{"compound": "bare Ru(0001) versus amorphous SiO2 with 4.1 OH per nm²", "system": "initial uptake of (benzene)(1,3-cyclohexadiene)ruthenium after the inhibitor acetic acid (100 Pa; a full layer wherever it stays), precursor at 10 Pa", "method": "transition-state theory on r²SCAN+rVV10 (no better than guessing on published processes)", "remark": "this method missed its lab check on sticking probabilities; first steps on ideal surfaces, not a film's selectivity; one patch of a glass that a learned potential made; the slab has a lower form; this approach missed its lab check on selectivity; uptake on Ru(0001) is rough; uptake on SiO2 may be too low", "log10 of the Ru(0001)/SiO₂ uptake rate ratio at 150 °C": -8.8}
{"compound": "a-Al₂O₃ (7.2 OH/nm²)", "system": "reaction [C5H7O2]* + MoCp2H2 → H* + [C5H7O2]MoH(C5H5)2 (MoCp2H2 = bis(cyclopentadienyl)dihydridomolybdenum) at a full inhibitor layer of acetylacetone (enol) (bound by Hacac + OH* → C5H7O2* + H2O; 3.6 per nm²), 1.11 nm² supercell, gas pressure 10 Pa", "method": "transition-state theory on r²SCAN+rVV10", "remark": "not checked against measurements; from a constrained structure, not a true saddle; one patch of a glass that a learned potential made; the slab has a lower form; with estimated vibrations", "log₁₀ of the Arrhenius prefactor for the surface reaction starting from the adsorbed state, in s⁻¹, at 250 °C": 12.3, "log10[k(250 °C)/s⁻¹] for the adsorbed precursor state reacting": -71.6}
{"compound": "intermediate in the aqueous cleavage of the B-O bond of BF2-OSi(OH)3 (a cluster model of borosilicate glass) by OH⁻", "system": "3 further explicit waters, etchant at 1 mol/L, associative path; at this point: adduct", "method": "B3LYP-D4/C-PCM", "B–O distance to the leaving group [angstrom]": 1.440}
{"compound": "bromine abstraction from adsorbed Al(N(CH₃)₂)3Br by the aluminum/scandium-terminated (111) face of Al₃Sc to leave Al(N(CH₃)₂)3 and Br on the surface", "method": "optB88-vdW//rev-vdW-DF2", "remark": "the same calculation in rev-vdW-DF2 missed its lab check", "Ea from the adsorbed reactant [eV]": 0.62}
{"compound": "cyclo-CH₂CH₂CH₂CH₂CHCH adsorbed on Co(0001)", "method": "rev-vdW-DF2", "remark": "this method missed its lab check on binding energies", "Gibbs free energy change on adsorption (harmonic) at 200 °C and 10 Pa [eV]": 0.18, "Gibbs free energy change on adsorption (harmonic) at 300 °C and 10 Pa [eV]": 0.45, "Gibbs free energy change on adsorption (harmonic) at 400 °C and 10 Pa [eV]": 0.72}
{"compound": "wurtzite Ga0.75Sc0.25N with Gd on 8.33% of the cation sites", "system": "stress-free, one quasi-random Ga32Sc12Gd4N48 cell", "method": "HSE", "remark": "not checked against measurements", "lattice parameter a [angstrom]": 3.335, "lattice constant c [angstrom]": 5.226}
{"compound": "a-In–Ga–Zn–O with cation ratio In:Ga:Zn = 3:1:2", "system": "O atom (bonded to 2 In and 2 Zn; 3.37 Å from the defect) (the higher in coupling of 2 such) at an O vacancy holding one H (charge +1; as H on metal; the missing O was bonded to 3 In; nearest metals In at 2.1 Å, In at 2.2 Å, In at 2.6 Å, Zn at 3.3 Å and Zn at 3.5 Å)", "method": "HSE06 on r²SCAN geometries", "remark": "such values missed their lab check; a learned potential made the glass; the sign means little, as η is near 1", "C_Q (e²qQ/h) of ¹⁷O [MHz]": -2.28}
{"compound": "clean (0001) surface of ruthenium", "system": "Si atom (bonded to 2 Cl, and to 3 Ru of the surface) of intact adsorbed SiCl2, areal coverage of 0.99 per square nanometer", "method": "PBEsol ΔSCF on r²SCAN+rVV10 geometries", "remark": "its lab check passed, but had no case like this; at best metastable, as a reacted form is lower", "Si 2p3/2 XPS peak position on a Fermi-referenced binding-energy scale calibrated with one measured line [eV]": 100.16}
{"compound": "Cl₂ adsorbate on Si(111) with a complete Si–CH₃ termination layer", "system": "0.87 intact molecules per nm²", "method": "RPBE-D3//r²SCAN+rVV10", "remark": "not checked against measurements; the gap nearly closes, so it's sensitive to the cell and method", "adsorption energy, defined as E(adsorbate/surface) − E(surface) − E(free adsorbate) [eV]": -0.19}
{"compound": "the gas-phase dissociative electron attachment e⁻ + Nb(NtBu)(OH)3 → Nb(NtBu)(OH)2⁻ + OH", "method": "PBE0-D3(BJ)//ωB97X-D3(BJ)", "remark": "not checked against measurements", "reaction threshold energy from thermochemistry at 0 K [eV]": 4.33}
{"compound": "SiBCN (amorphous, 8 at% H, model formula Si₂₈B₂₄N₅₄C₈H₁₀)", "system": "reaction Si-C + HBr → Si-Br + H-C of one molecule with one Si-C bond, single site chosen for a low-energy transition state: bond length 1.93 Å, Si under attack with 3 N and 1 C neighbors, departing C with 2 B and 2 Si neighbors and angles to the bond of 95°, 112° and 129°", "method": "r²SCAN+rVV10", "remark": "this method missed its lab check on reaction energies; the glass is a bond-switching model; this glass's gap and easiest reactions may be those of defects", "ΔG_rxn (25 °C, each gas at 1 bar) [eV]": 0.23, "ΔG_rxn (400 °C, each gas at 1 bar) [eV]": 0.85, "ΔG_rxn (900 °C, each gas at 1 bar) [eV]": 1.65}
{"compound": "β-silicon nitride", "space_group": "No. 176", "system": "S_{N} center, global-minimum configuration found for each charge state", "method": "HSE", "remark": "a doubtful state; its two charges lie on unlike sites or axes; not checked against measurements", "CTL (-1/-3) referenced to the valence band edge, cell volume changed hydrostatically by -1.5% [eV]": 4.588, "CTL (-1/-3) referenced to the valence band edge, cell volume changed hydrostatically by +1.5% [eV]": 4.777, "Fermi level above EV at which the stable charge state changes between -1 and -3, with -2% biaxial strain in the (001) plane [eV]": 4.100, "Fermi level above EV at which the stable charge state changes between -1 and -3, with +2% biaxial strain in the (001) plane [eV]": 5.253, "CTL (-1/-3) from the valence band edge at -1% strain, [100] uniaxial loading, most favourable orientation [eV]": 4.601, "CTL (-1/-3) from the valence band edge at +1% strain, [100] uniaxial loading, most favourable orientation [eV]": 4.769}
{"compound": "(101)-oriented α-cristobalite SiO₂ with a single-silanol surface concentration of 4.9 × 10¹⁴ cm⁻²", "system": "O atom (in C7H9O2Si; bonded to C and Si; accepting an H bond from O) of the adsorbed product of the step O-SiPh(OMe)2* + H2O → O-SiPh(OH)(OMe)* + MeOH (earlier: SiPh(OMe)3 binds at O-H and loses OMe as MeOH), areal coverage of 0.61 per square nanometer", "method": "r²SCAN+rVV10", "remark": "the product may have lower forms", "d_O-C [angstrom]": 1.44, "d_O-Si [angstrom]": 1.64, "H···A hydrogen-bond length (accepted from O) [angstrom]": 1.98, "z coordinate relative to the highest non-hydrogen atom of the slab without adsorbate [angstrom]": 1.4}
{"compound": "reaction Pt(PF3)4(g) + 2 SiH3Cl(g) → PtSi(s) + 4 PF3(g) + SiCl2(g) + 3 H2(g)", "method": "ωB97M-V with measured sublimation enthalpies and rev-vdW-DF2's formation energy of the solid", "remark": "this method missed its lab check", "enthalpy of reaction at 298 K [eV]": 1.32}
{"compound": "amorphous Ta2O5 with 4.7 OH per nm²", "system": "reaction O-H* + MoCl5 → O-MoCl4* + HCl at a full inhibitor layer of (dimethylamino)trimethylsilane (bound by SiMe3(NMe2) + H* → SiC3H9* + C2H7N; 3.9 per nm²), 1.27 nm² cell, gas at 10 Pa", "method": "transition-state theory on r²SCAN+rVV10", "remark": "not checked against measurements; a surface atom is drawn up, over an unknown barrier; from a constrained structure, not a true saddle; one patch of a glass that a learned potential made; the final products' energy is unknown; the slab has a lower form; with estimated vibrations", "log10 of the site-normalized net reaction rate in s⁻¹ at 250 °C, with competing channels neglected": -36.1, "log10 of the site-normalized net reaction rate in s⁻¹ at 400 °C, with competing channels neglected": -28.2, "log10 of the site-normalized net reaction rate in s⁻¹ at 550 °C, with competing channels neglected": -23.1}
{"compound": "vapor-phase conversion of Pt(PF₃)₃ into PtH(SiH₃)(PF₃)₃ via SiH₄ oxidative addition", "method": "PBE0-D3(BJ)//ωB97X-D3(BJ)", "remark": "the same calculation in ωB97M-V missed its lab check on transition metals' reaction enthalpies", "ΔHr(T = 298 K) [kJ mol⁻¹]": -53.1}
{"compound": "vapor-phase conversion of IrCl(CO)₃ into IrH(SiH₃)Cl(CO)₃ via SiH₄ oxidative addition", "method": "ωB97X-D3(BJ)", "Hirshfeld charge q_Ir in reactant 1 [e]": 0.00, "Si–H bond length (reacting bond, second reactant) [angstrom]": 1.48, "MBO(Si–H) for the reacting bond in the second reactant": 0.96, "Si Hirshfeld charge (reactant 2) [e]": 0.29}
{"compound": "wurtzite AlN", "space_group": "P63mc", "system": "Mg on Al's site next to a vacancy of Al, in the lowest form on its migration path", "method": "GGA-PBEsol", "remark": "the pair may not be bound; a rival form or path lies close; not checked against measurements", "relaxation volume ΔV_rel of the -4 charge state, Fermi energy at the valence band edge [Å3]": 12.6, "ΔV_rel (q = -4, EF = EC) [Å3]": -13.8}
{"compound": "SiH₃Br adspecies on the Si termination of NbSi₂(10-12)", "method": "optB88-vdW//rev-vdW-DF2", "remark": "the same calculation in rev-vdW-DF2 missed its lab check", "energy of adsorption (negative = exothermic) [eV]": -0.85, "E_form (ref. SiH₄(g), HBr(g), H₂(g)) [eV]": -1.61}
{"compound": "gas-phase reaction CH3C(CH2)CCH → CH2CCCH + CH3", "method": "PBE0-D3(BJ)", "ΔHr(T = 298 K) [kJ mol⁻¹]": 363.7, "molar reaction entropy at 298 K, 1 bar [J/(mol K)]": 172}
{"compound": "a 6-atom Au cluster on bare cubic TaN(100), distorted", "system": "lowest form found, unreacted with the surface", "method": "GGA-PBEsol", "remark": "the same calculation in r2SCAN+rVV10 missed its lab check; the thin slab's layers came apart, and that gain counts as binding; a larger cell may hold a lower, longer shape; a soft, vacancy-free slab, unlike the real crystal", "E_detach (one atom to an isolated adatom) [eV]": 0.39, "reaction energy for dissociation into adsorbed fragments of 4 and 2 atoms [eV]": 0.66}
{"compound": "gas-phase ion-pair dissociation e⁻ + SnCl₃ → SnCl₂⁺ + Cl⁻ + e⁻", "method": "B2GP-PLYP-D3(BJ)//ωB97X-D3(BJ)", "remark": "not checked against measurements", "reaction threshold energy from thermochemistry at 0 K [eV]": 8.20}
{"compound": "wurtzite AlN alloyed with B at 20.8% of the cation sites", "system": "σ = 0, monodomain, single SQS configuration, Al₃₈B₁₀N₄₈", "method": "r²SCAN+rVV10", "frozen-ion piezoelectric constant e33 [C/m²]": -0.48, "e33 (internal-strain contribution) [C/m²]": 1.45, "clamped-ion elastic constant C33 [GPa]": 530}
{"compound": "(110) face of bare tungsten", "system": "ordered monolayer of the phosphonic acid C12H11O3P (R-PO(OH)2 → RPO3H* + ½ H2, R = biphenyl-4-yl), packing density 3.54 molecules/nm², 1 per supercell", "method": "optB88-vdW on rev-vdW-DF2 geometries", "remark": "not checked against measurements", "reaction energy per molecule relative to the uncoated surface and gas-phase molecules (negative = favorable) [eV]": -3.70}
{"compound": "SiH3(NMe2) adsorbed on 4H-SiC(0001), with one H on each top Si atom", "system": "1.02 intact molecules per nm²", "method": "RPBE-D3//r²SCAN+rVV10", "remark": "not checked against measurements", "adsorption energy, defined as E(adsorbate/surface) − E(surface) − E(free adsorbate) [eV]": -0.35}
{"compound": "Si₀.₅Ge₀.₅(100)-p(2×2) (clean, asymmetric-dimer model)", "system": "Cl atom (bonded to Si of the surface) of reacted SiMe3Cl (split into C3H9Si (on Ge) and Cl (on Si)), areal coverage of 0.82 per square nanometer", "method": "r²SCAN ΔSCF on r²SCAN+rVV10 geometries", "remark": "its lab check passed, but had no case like this; one random arrangement of the alloy; other products may be lower", "EB(Cl 2p3/2) (adsorbate-free surface E_vac = 0, calibrated to one experimental line) [eV]": 203.91}
{"compound": "one added water molecule (whole or as two hydroxyls) in amorphous In-Zn oxide (In:Zn = 5:1)", "system": "at a site beside a void where it rests at charge 0 as two hydroxyls, with O bonded to Zn at 2.00 Å, In at 2.27 Å, In at 2.28 Å, and O bonded to Zn at 2.10 Å, In at 2.20 Å, In at 2.22 Å", "method": "HSE", "remark": "a learned potential made the glass; not checked against measurements, and a related check on crystals missed; one site in one model", "relative energy of the two-OH form (intact molecule taken as zero) [eV]": -0.88}
{"compound": "CH₃F adspecies on the Si termination of Mo₃Si(110)", "method": "detailed balance with unit sticking on optB88-vdW//rev-vdW-DF2", "remark": "the same calculation in rev-vdW-DF2 missed its lab check on binding energies", "desorption rate constant at 200 °C, log10(k/s⁻¹)": 11.7, "desorption rate constant at 300 °C, log10(k/s⁻¹)": 12.1, "desorption rate constant at 400 °C, log10(k/s⁻¹)": 12.4}
{"compound": "periodic (100) heterostructure of rutile-structured TiO₂ and SiO₂", "system": "2 and 1 cation planes in turn, stress-free, space group Pnnm, the ideal rutile cell's axes", "method": "GGA-PBEsol", "remark": "the same calculation in PBEsol on the r2SCAN+rVV10 structure missed its lab check", "electronic contribution to the permittivity along a": 5.60, "high-frequency dielectric constant along b": 5.54, "ε^∞_cc": 7.34}
{"compound": "dissociation of RuI(CO)₄⁻ into Ru(CO)₄⁻ and I in the gas phase", "method": "ωB97M-V//ωB97X-D3(BJ)", "remark": "not checked against measurements", "dissociation energy D_0 [eV]": 2.93}
{"compound": "gas-phase dissociation HfPhCl3 → HfCl3 + Ph", "method": "ωB97M-V//ωB97X-D3(BJ)", "remark": "not checked against measurements", "0 K bond dissociation energy [eV]": 3.86}
{"compound": "dissociative attachment of an electron to the isolated 1:1 tetrahydrofuran adduct of CuCl to give the CuCl⁻ anion and free THF", "system": "thf: tetrahydrofuran", "method": "r²SCAN-D4//ωB97X-D3(BJ)", "remark": "not checked against measurements", "reaction threshold energy from thermochemistry at 0 K [eV]": 0.04}